F-43m SiGe with [C_Ge] = 1.5×10²¹ cm⁻³ (6.25% of Ge sites), ordered-alloy model without spin-orbit coupling, periodic arrangement of neutral dopant atoms, undoped bulk r2SCAN cell dimensions by LAK on r2SCAN geometries (remark: not checked against measurements) -> doping-induced valence band edge shift (aligned at the host cores) -0.024 eV, remaining spectral weight at the top of the valence band 92 %, C character of the VBM 2.3 %, CBM shift upon doping, with host-core alignment -0.042 eV, spectral weight P$_{Km}$(k) of the conduction band edge state 93 %, fraction of the conduction band edge state on carbon 2.2 %
neutral Rh atom interacting with a neutral Xe atom in vacuum, classical trajectories on the repulsive branch of the lowest potential curve found, at the stated c.m. energy by scalar-relativistic CCSD(T) (remark: not checked against measurements; a point of its curve is missing) -> diffusion cross section at 100 eV 5.42 Å², diffusion cross section at 300 eV 3.55 Å², diffusion cross section at 1000 eV 2.00 Å², diffusion cross section at 3000 eV 1.09 Å²
zinc-blende GaAs (F-43m), interstitial Fe, neutral, 2 unpaired electrons, 1e20 defects/cm³ by r2SCAN + T-matrix and Boltzmann transport (remark: this method missed its lab check; leaves out scattering by the defect's spin or reorientation) -> κ$_{ph}$ at 300 K for a 20 nm phonon-boundary scattering length 5.75 W m⁻¹ K⁻¹, κ$_{ph}$ at 300 K for a 100 nm phonon-boundary scattering length 11.3 W m⁻¹ K⁻¹, κ$_{ph}$ at 300 K for a 1000 nm phonon-boundary scattering length 19.5 W m⁻¹ K⁻¹
methanol adsorbed on clean In$_{0.5}$Ga$_{0.5}$As(110), non-dissociative adsorption, θ = 0.69 nm⁻² by rev-vdW-DF2//r2SCAN+rVV10 (remark: the same calculation in r2SCAN+rVV10 missed its lab check; the alloy is an ordered stand-in) -> adsorbate binding energy E$_{b}$ (more negative = stronger binding) -0.85 eV
Ta- and N-doped o-ZrO$_{2}$ (Pca2₁), Ta on 3.12% of cation sites and N on 1.56% of anion sites, relaxed lattice parameters and positions (zero stress), one Zr$_{31}$TaO$_{63}$N SQS, no configurational averaging by r2SCAN+rVV10 -> effective CN of Ta 6.4, mean bond distance of Ta to its bonded neighbours 2.058 angstrom, effective CN of Zr 6.7, mean bond distance of Zr to its bonded neighbours 2.147 angstrom, effective CN of O 3.4, mean bond distance of O to its bonded neighbours 2.143 angstrom
amorphous InGaZnO4 with 6.9 OH per nm², surface Zn atom (bonded to 4 O; 2.6 Å below the adsorbate-free surface's top heavy atom; one of 2 alike) beside reacted SiMe3Cl (split into C3H9Si (on O) and Cl (on In)), coverage 0.86 per nm² by r2SCAN ΔSCF on r2SCAN+rVV10 geometries (remark: its lab check passed, but had no case like this; one small patch, and a learned potential made the glass; the surface is metastable, as it has a lower form; other products may be lower) -> Zn 2p3/2 BE shift from the substrate signal 0.27 eV, Zn 2p3/2 CLS in the initial-state approximation, relative to the substrate peak 0.16 eV, Zn 2p3/2 final-state shift vs. the substrate line 0.11 eV
amorphous SiO2 with 4.1 Si-CH3 per nm², O atom (in O4Ru; bonded to Ru, and to C of the surface) of reacted RuO4 (turned into CH3O4Ru (with CH3 from the slab, on Si)), coverage 0.69 per nm² by PBEsol ΔSCF on r2SCAN+rVV10 geometries (remark: not checked against measurements; one small patch, and a learned potential made the glass; other products may be lower; less sure, as electrons probably drifted into a level that the hole pulls down) -> chemical shift ΔE$_{b}$ of the oxygen 1s binding energy relative to oxygen bonded to ruthenium in RuO$_{4}$ vapour -1.72 eV
gaseous S3, name: trisulfur by binary-encounter-Bethe (BEB) theory on Hartree-Fock orbitals with an ωB97M-V threshold (remark: not checked against measurements) -> electron-impact total ionization cross section (TICS) at 70 eV 10.3 Å², electron-impact total ionization cross section (TICS) at 100 eV 9.63 Å², electron-impact total ionization cross section (TICS) at 200 eV 7.18 Å², electron-impact total ionization cross section (TICS) at 500 eV 4.01 Å², electron-impact total ionization cross section (TICS) at 1000 eV 2.38 Å²